Within r²SCAN+rVV10, monolayer MoSe2 on Ni(111) is found to have an unrelaxed interfacial cleavage energy of 1.21 J/m², an interlayer spacing at the contact of 2.29 Å, a contact work function of 5.03 eV and a shift of the vacuum level caused by the 2D overlayer of -0.467 eV.

Within r²SCAN+rVV10, monolayer SnSe on an AuIn2(111) electrode is found to have an unrelaxed interfacial cleavage energy of 0.672 J/m², an interlayer spacing at the contact of 2.64 Å, a contact work function of 4.21 eV and a shift of the vacuum level caused by the 2D overlayer of -0.134 eV.

monolayer SnO on a NiAl(110) electrode was studied in r²SCAN+rVV10, where its unrelaxed interfacial cleavage energy equals 1.09 J/m², its interlayer spacing at the contact equals 2.43 Å, its contact work function equals 4.88 eV and its shift of the vacuum level caused by the 2D overlayer equals -1.41 eV.

Within r²SCAN+rVV10, monolayer MoSSe (S side down) on an Al(111) electrode is found to have an unrelaxed interfacial cleavage energy of 0.480 J/m², an interlayer spacing at the contact of 2.97 Å, a contact work function of 4.17 eV and a shift of the vacuum level caused by the 2D overlayer of -0.164 eV.

monolayer PtTe2 on a PdTe2 electrode was studied in r²SCAN+rVV10, where its unrelaxed interfacial cleavage energy equals 0.435 J/m², its interlayer spacing at the contact equals 2.86 Å, its contact work function equals 4.83 eV and its shift of the vacuum level caused by the 2D overlayer equals -0.318 eV.

monolayer SnS on a RuO2(110) electrode was studied in r²SCAN+rVV10 (remark: the sheet didn't stay whole), where its unrelaxed interfacial cleavage energy equals 1.73 J/m², its interlayer spacing at the contact equals 1.60 Å, its contact work function equals 5.48 eV and its shift of the vacuum level caused by the 2D overlayer equals -1.20 eV.

monolayer ZrSe3 on Pt(111) was studied in r²SCAN+rVV10 (remark: the sheet didn't stay whole), where its unrelaxed interfacial cleavage energy equals 1.78 J/m², its interlayer spacing at the contact equals 2.42 Å, its contact work function equals 5.80 eV and its shift of the vacuum level caused by the 2D overlayer equals -0.826 eV.

monolayer SnS on a TiN(100) electrode was studied in r²SCAN+rVV10, where its unrelaxed interfacial cleavage energy equals 0.655 J/m², its interlayer spacing at the contact equals 2.98 Å, its contact work function equals 2.80 eV and its shift of the vacuum level caused by the 2D overlayer equals 0.517 eV.

monolayer arsenene on an Au(111) electrode was studied in r²SCAN+rVV10, where its unrelaxed interfacial cleavage energy equals 0.913 J/m², its interlayer spacing at the contact equals 2.54 Å, its contact work function equals 5.16 eV and its shift of the vacuum level caused by the 2D overlayer equals -0.794 eV.

Within r²SCAN+rVV10, monolayer ZrS2 on an In(001) electrode is found to have an unrelaxed interfacial cleavage energy of 0.553 J/m², an interlayer spacing at the contact of 2.90 Å, a contact work function of 4.07 eV and a shift of the vacuum level caused by the 2D overlayer of 1.20 eV.

Within r²SCAN+rVV10, monolayer α-In2Se3 (octahedral In down) on a Pt(111) electrode (remark: the sheet didn't stay whole) is found to have an unrelaxed interfacial cleavage energy of 1.66 J/m², an interlayer spacing at the contact of 2.40 Å, a contact work function of 5.85 eV and a shift of the vacuum level caused by the 2D overlayer of -1.72 eV.

Within r²SCAN+rVV10, monolayer Bi2Te3 on a Sb(0001) electrode is found to have an unrelaxed interfacial cleavage energy of 0.406 J/m², an interlayer spacing at the contact of 2.56 Å, a contact work function of 4.39 eV and a shift of the vacuum level caused by the 2D overlayer of -0.0129 eV.

monolayer ZrSe2 on a Ta2Se electrode was studied in r²SCAN+rVV10, where its unrelaxed interfacial cleavage energy equals 0.417 J/m², its interlayer spacing at the contact equals 3.08 Å, its contact work function equals 3.79 eV and its shift of the vacuum level caused by the 2D overlayer equals 1.33 eV.

Within r²SCAN+rVV10, monolayer Bi2Se3 on a ZrSiSe electrode is found to have an unrelaxed interfacial cleavage energy of 0.302 J/m², an interlayer spacing at the contact of 3.08 Å, a contact work function of 4.93 eV and a shift of the vacuum level caused by the 2D overlayer of 0.0616 eV.

Within r²SCAN+rVV10, monolayer ZrSe3 on W(111) (remark: the sheet didn't stay whole) is found to have an unrelaxed interfacial cleavage energy of 3.95 J/m², an interlayer spacing at the contact of 1.94 Å, a contact work function of 4.25 eV and a shift of the vacuum level caused by the 2D overlayer of 0.719 eV.

Within r²SCAN+rVV10, monolayer InSe on a MoSi2(110) electrode is found to have an unrelaxed interfacial cleavage energy of 0.758 J/m², an interlayer spacing at the contact of 2.69 Å, a contact work function of 4.14 eV and a shift of the vacuum level caused by the 2D overlayer of 0.232 eV.

Within r²SCAN+rVV10, monolayer WSi2N4 on TiS2 is found to have an unrelaxed interfacial cleavage energy of 0.306 J/m², an interlayer spacing at the contact of 3.31 Å, a contact work function of 5.91 eV and a shift of the vacuum level caused by the 2D overlayer of -0.713 eV.

monolayer PdSe2 on a HfN(100) electrode was studied in r²SCAN+rVV10 (remark: the sheet didn't stay whole), where its unrelaxed interfacial cleavage energy equals 3.94 J/m², its interlayer spacing at the contact equals 2.62 Å, its contact work function equals 2.25 eV and its shift of the vacuum level caused by the 2D overlayer equals 2.86 eV.

Within r²SCAN+rVV10, monolayer Bi2Te3 on a Sn(100) electrode is found to have an unrelaxed interfacial cleavage energy of 0.408 J/m², an interlayer spacing at the contact of 3.23 Å, a contact work function of 4.22 eV and a shift of the vacuum level caused by the 2D overlayer of 0.184 eV.

monolayer SnSe2 on a PdBi2 electrode was studied in r²SCAN+rVV10, where its unrelaxed interfacial cleavage energy equals 0.534 J/m², its interlayer spacing at the contact equals 2.91 Å, its contact work function equals 3.75 eV and its shift of the vacuum level caused by the 2D overlayer equals 1.35 eV.

monolayer WSSe (Se side down) on an Au(110) electrode was studied in r²SCAN+rVV10, where its unrelaxed interfacial cleavage energy equals 0.719 J/m², its interlayer spacing at the contact equals 2.67 Å, its contact work function equals 5.08 eV and its shift of the vacuum level caused by the 2D overlayer equals -0.159 eV.

monolayer ZrSe2 on an Ag(111) electrode was studied in r²SCAN+rVV10, where its unrelaxed interfacial cleavage energy equals 0.817 J/m², its interlayer spacing at the contact equals 2.61 Å, its contact work function equals 4.52 eV and its shift of the vacuum level caused by the 2D overlayer equals 0.490 eV.

Within r²SCAN+rVV10, monolayer WSi2N4 on Ti(0001) is found to have an unrelaxed interfacial cleavage energy of 1.32 J/m², an interlayer spacing at the contact of 2.24 Å, a contact work function of 4.68 eV and a shift of the vacuum level caused by the 2D overlayer of -1.06 eV.

monolayer PbI2 on VN(100) was studied in r²SCAN+rVV10, where its unrelaxed interfacial cleavage energy equals 0.308 J/m², its interlayer spacing at the contact equals 3.35 Å, its contact work function equals 3.79 eV and its shift of the vacuum level caused by the 2D overlayer equals 0.0224 eV.